DFT results

At the rev-vdW-DF2 level, PdP3 (Im-3) shows a highest phonon frequency, without LO-TO splitting of 432 cm-1, a zero-point energy of 0.047 eV/atom and a vibrational entropy at 298 K per mole of formula units of 97.6 J/(mol K).
At the rev-vdW-DF2 level, monoclinic VO3 (#12) (remark: has imaginary modes; open d shells are described poorly without a U) shows a highest phonon frequency, without LO-TO splitting of 1481 cm-1, a zero-point energy of 0.073 eV/atom and a vibrational entropy at 298 K per mole of formula units of 91.0 J/(mol K).
According to rev-vdW-DF2, Zr7P4 (C2/m) has a highest phonon frequency, without LO-TO splitting of 392 cm-1, a zero-point energy of 0.039 eV/atom and a vibrational entropy at 298 K per mole of formula units of 306.0 J/(mol K).
According to rev-vdW-DF2, hexagonal RuBr3 (ruthenium(III) bromide) (#193) (remark: has imaginary modes; open d shells are described poorly without a U) has a highest phonon frequency, without LO-TO splitting of 251 cm-1, a zero-point energy of 0.027 eV/atom and a vibrational entropy at 298 K per mole of formula units of 154.3 J/(mol K).
At the rev-vdW-DF2 level, orthorhombic platinum hexafluoride (remark: open d shells are described poorly without a U) shows a highest phonon frequency, without LO-TO splitting of 666 cm-1, a zero-point energy of 0.055 eV/atom and a vibrational entropy at 298 K per mole of formula units of 201.5 J/(mol K).
According to rev-vdW-DF2, rhombohedral VI3 (R-3) (remark: open d shells are described poorly without a U) has a highest phonon frequency, without LO-TO splitting of 212 cm-1, a zero-point energy of 0.019 eV/atom and a vibrational entropy at 298 K per mole of formula units of 185.8 J/(mol K).
At the rev-vdW-DF2 level, cubic Rh2P (dirhodium phosphide) (#225) shows a highest phonon frequency, without LO-TO splitting of 406 cm-1, a zero-point energy of 0.042 eV/atom and a vibrational entropy at 298 K per mole of formula units of 79.9 J/(mol K).
According to rev-vdW-DF2, Rh3Si4 (Pnma) has a highest phonon frequency, without LO-TO splitting of 451 cm-1, a zero-point energy of 0.047 eV/atom and a vibrational entropy at 298 K per mole of formula units of 171.7 J/(mol K).
According to rev-vdW-DF2, hexagonal close-packed ruthenium has a highest phonon frequency, without LO-TO splitting of 261 cm-1, a zero-point energy of 0.036 eV/atom and a vibrational entropy at 298 K per mole of formula units of 27.9 J/(mol K).
According to rev-vdW-DF2, NbP2 (C2/m) has a highest phonon frequency, without LO-TO splitting of 446 cm-1, a zero-point energy of 0.051 eV/atom and a vibrational entropy at 298 K per mole of formula units of 64.1 J/(mol K).
According to rev-vdW-DF2, Mo (Im-3m) has a highest phonon frequency, without LO-TO splitting of 262 cm-1, a zero-point energy of 0.036 eV/atom and a vibrational entropy at 298 K per mole of formula units of 28.6 J/(mol K).
According to rev-vdW-DF2, epsilon-hafnium dihydride has a highest phonon frequency, without LO-TO splitting of 1382 cm-1, a zero-point energy of 0.157 eV/atom and a vibrational entropy at 298 K per mole of formula units of 41.3 J/(mol K).
At the rev-vdW-DF2 level, B2 RuAl (Pm-3m) shows a highest phonon frequency, without LO-TO splitting of 347 cm-1, a zero-point energy of 0.043 eV/atom and a vibrational entropy at 298 K per mole of formula units of 51.6 J/(mol K).
At the rev-vdW-DF2 level, orthorhombic MoCl2 (molybdenum(II) chloride) (#64) shows a highest phonon frequency, without LO-TO splitting of 371 cm-1, a zero-point energy of 0.040 eV/atom and a vibrational entropy at 298 K per mole of formula units of 87.4 J/(mol K).
According to rev-vdW-DF2, β-zirconium diiodide has a highest phonon frequency, without LO-TO splitting of 226 cm-1, a zero-point energy of 0.022 eV/atom and a vibrational entropy at 298 K per mole of formula units of 124.5 J/(mol K).
At the rev-vdW-DF2 level, 3R-ZrCl2 (R3m) shows a highest phonon frequency, without LO-TO splitting of 341 cm-1, a zero-point energy of 0.040 eV/atom and a vibrational entropy at 298 K per mole of formula units of 82.2 J/(mol K).
According to rev-vdW-DF2, tetragonal Zn12Sc (#139) has a highest phonon frequency, without LO-TO splitting of 281 cm-1, a zero-point energy of 0.024 eV/atom and a vibrational entropy at 298 K per mole of formula units of 523.1 J/(mol K).
At the rev-vdW-DF2 level, tetragonal WOCl3 (tungsten oxytrichloride) (#136) (remark: has imaginary modes) shows a highest phonon frequency, without LO-TO splitting of 962 cm-1, a zero-point energy of 0.045 eV/atom and a vibrational entropy at 298 K per mole of formula units of 148.7 J/(mol K).
According to rev-vdW-DF2, fluorite-type scandium dihydride has a highest phonon frequency, without LO-TO splitting of 1230 cm-1, a zero-point energy of 0.149 eV/atom and a vibrational entropy at 298 K per mole of formula units of 29.0 J/(mol K).
According to rev-vdW-DF2, rhombohedral W2N (ditungsten nitride) (#166) has a highest phonon frequency, without LO-TO splitting of 602 cm-1, a zero-point energy of 0.050 eV/atom and a vibrational entropy at 298 K per mole of formula units of 77.4 J/(mol K).
At the rev-vdW-DF2 level, CrB-type HfAl (Cmcm) shows a highest phonon frequency, without LO-TO splitting of 391 cm-1, a zero-point energy of 0.036 eV/atom and a vibrational entropy at 298 K per mole of formula units of 64.2 J/(mol K).
At the rev-vdW-DF2 level, tetragonal ZnBr2 (zinc bromide) (#142) shows a highest phonon frequency, without LO-TO splitting of 221 cm-1, a zero-point energy of 0.022 eV/atom and a vibrational entropy at 298 K per mole of formula units of 134.5 J/(mol K).
According to rev-vdW-DF2, RhF5 (P21/c) (remark: open d shells are described poorly without a U) has a highest phonon frequency, without LO-TO splitting of 706 cm-1, a zero-point energy of 0.057 eV/atom and a vibrational entropy at 298 K per mole of formula units of 153.4 J/(mol K).
According to rev-vdW-DF2, orthorhombic tantalum(V) nitride has a highest phonon frequency, without LO-TO splitting of 926 cm-1, a zero-point energy of 0.072 eV/atom and a vibrational entropy at 298 K per mole of formula units of 157.2 J/(mol K).